First-principles data

When the reaction Al(CH3CH(CH2)CH3)3* + Ni(tmeda)Cl2* → Al(CH3CH(CH2)CH3)3Cl* + Ni(tmeda)Cl* on Al/Ni-terminated NiAl(110) (tmeda: tetramethylethylenediamine) is calculated with harmonic transition-state theory on rev-vdW-DF2 (remark: this method missed its lab check on barriers; only an estimate, as no saddle converged), the log10 of the site-normalized forward rate constant in s⁻¹ at unit coverages, 200 °C is 10.5, the log10 of the site-normalized forward rate constant in s⁻¹ at unit coverages, 300 °C is 10.7, the log10 of the site-normalized forward rate constant in s⁻¹ at unit coverages, 400 °C is 10.8 and the log10(k$_{rev}$/s⁻¹) at 300 °C, per site at unit coverages is 3.9. We ran LAK on r2SCAN geometries on an O atom (bonded to 2 In and 2 Ga; 3.63 Å from the defect) at interstitial H (charge +1; as a hydroxyl; nearest metals Ga at 2.4 Å, Ga at 2.5 Å, In at 2.5 Å, In at 2.6 Å and Ga at 3.1 Å) in amorphous In-Ga oxide (In:Ga = 1:1) (remark: such values missed their lab check; a learned potential made the glass) and found that its NQCC C_Q for ¹⁷O is 1.43 MHz. When cyclo[CH(SiH)CHCHCHCH]* -> (Cp)* + SiH* on Co/Si-terminated CoSi(100) is calculated with r2SCAN+rVV10//rev-vdW-DF2 (remark: not checked against measurements; the slab's lower magnetic state isn't used), the reaction energy with each species adsorbed separately is 0.47 eV. When cerium-doped Hf$_{0.5}$Zr$_{0.5}$O$_2$, monoclinic P21/c polymorph, 6.25% cation-site doping (epitaxially strained to the (111) plane of the polar phase at +3% biaxial strain, in its own lowest-energy orientation, single Hf$_{15}$Zr$_{15}$Ce$_2$O$_{64}$ SQS) is calculated with HSE06 on r2SCAN+rVV10 geometries (remark: not checked against measurements), the HOMO offset relative to the polar Pca2_1 film, with levels aligned at the anions is -0.15 eV and the CBM relative to the polar Pca21 film's CBM, anion-aligned is 0.15 eV. When the band of the Si-H stretch of SiH bonded to three Si (one mode per cell) at the reacting site after the step GeH4(g) → GeH3* + H* (at two bonded surface atoms (bare Si and bare Si)) on otherwise H-saturated Si(110) surface (1.3 nm² supercell) is calculated with PBEsol (remark: the product may have lower forms), the wave number (harmonic) is 2079 cm⁻¹. When oxygen vacancy in amorphous In–Ga–Zn–O (In:Ga:Zn = 3:1:2) (N = 168 atoms, sample 3) is calculated with HSE06 (relaxed in HSE06) (remark: a learned potential made the glass; not checked against measurements; the RPA puts such levels lower in energy), the E$_c$ − E(+2/0), lowest-energy site for each charge state is -0.32 eV. When the reaction Ni(Me-amd)2* → Ni(CH3NC(CH2)NCH3)(Me-amd)* + H* on Si-terminated NiSi2(111) (Me-amd: N,N'-dimethylacetamidinate) is calculated with harmonic transition-state theory on RPBE//rev-vdW-DF2, the log10 of the forward rate constant in s⁻¹ at 200 °C is 0.6, the log10 of the forward rate constant in s⁻¹ at 300 °C is 2.6, the log10 of the forward rate constant in s⁻¹ at 400 °C is 4.0, the log10(k$_{rev}$/s⁻¹) at 300 °C, per site at unit coverages is 5.2 and the log10 of the reactive uptake coefficient per gas-surface collision at T = 300 °C is -3.2. We ran r2SCAN+rVV10 on the band of the symmetric N-H stretch of weakly hydrogen-bonded NH2 bonded to Si (one mode per cell) at the reacting site before the step N-H* + SiH2I2 → N-SiH2I* + HI on (0001) face of beta-Si$_3$N$_4$ carrying 6.0 NH$_2$ sites and 6.0 NH sites per nm² (1.5 nm² supercell) (remark: such values missed their lab check in r2SCAN+rVV10; rough for a hydrogen-bonded group) and found that its anharmonicity-corrected wavenumber (Morse model) is 3340 cm⁻¹.